First-principles data

GGA-PBEsol predicts that FeAl2B2 (space group P4/mbm, No. 127) (plane: (0 0 1), along: 1 0 0) has an ideal shear strength of 17.9 GPa and a shear strain at the peak stress of 22 %. GGA-PBEsol predicts that LiTa12O12 (space group P4/mmm, No. 123) (plane: (0 0 1), along: 1 0 0) has an ideal shear strength of 31.3 GPa and a shear strain at the peak stress of 30 %.